DFT results

Within DFT-PBE, a (10-10)-cut slab of tantalum carbide (Ta2C) (about 8 Å thick, with Nb for the outermost Ta) is found to have a vacuum work function of 3.3 eV.

Within DFT-PBEsol, the point defect P_S (site 1 of 3) in a sheet of ordered GeS1.5Se0.5 (8.33% P) (remark: doubtful) is found to have a vacuum work function of 5.9 eV.

The (11-20) surface of CuPt-ordered InGaP2 (space group R3m) (6.0 Å film) was studied in DFT-PBEsol, where its vacuum work function equals 4.9 eV.

Within DFT-r2SCAN, the (001) surface of WMo (space group P21/m) (15.4 Å film) is found to have a vacuum work function of 4.3 eV.

Within DFT-PBE, the hcp Zn(0001) surface (space group P6_3/mmc) (7.4 Å film) is found to have a vacuum work function of 4.2 eV. In the lab, the (0001) surface of Zn (P63/mmc) shows a work function of 4.26 eV ((0001) face, photoelectric).

Within DFT-PBE, a (0001)-oriented surface of Re3Ni intermetallic (space group P6_3/mmc) (4.4 Å film) is found to have a vacuum work function of 5.1 eV.

The (10-10) surface of WN (space group P63mc) (10.0 Å film) was studied in DFT-PBEsol, where its vacuum work function equals 4.9 eV. Experimentally, WN (phase not stated) has a work function of 5 eV (capacitor top electrode material).

The (110) surface of IrRhAl2 (space group P4/mmm) (10.5 Å film) was studied in DFT-r2SCAN, where its vacuum work function equals 5.0 eV.

the Hf2N2Se(10-11) surface (space group P-3m1) (5.6 Å film) was studied in DFT-PBEsol, where its vacuum work function equals 3.4 eV.

A (001)-oriented surface of sodium iridium oxide (Na4IrO4) (space group I4/m) (9.4 Å film) was studied in DFT-PBE, where its vacuum work function equals 3.2 eV.

Within DFT-PBEsol, an isolated sheet of BC15 (far pair) is found to have a vacuum work function of 5.2 eV.

Within RPBE, the B20 MnGe(001) surface (4.6 Å film) is found to have a vacuum work function of 4.2 eV.

The (100) surface of SrCa5 (space group C2/m) (6.5 Å film) was studied in DFT-PBE, where its vacuum work function equals 2.8 eV.

the ordered Hf0.8Zr0.2C(110) surface (space group C2/m) (6.2 Å film) was studied in DFT-PBEsol, where its vacuum work function equals 3.6 eV.

The (100) surface of TiW (space group Cmmm) (7.8 Å film) was studied in DFT-PBEsol, where its vacuum work function equals 3.9 eV.

A (110)-oriented surface of zirconium molybdenum silicide (ZrMoSi) (space group Fmmm) (8.8 Å film) was studied in DFT-PBEsol, where its vacuum work function equals 3.9 eV.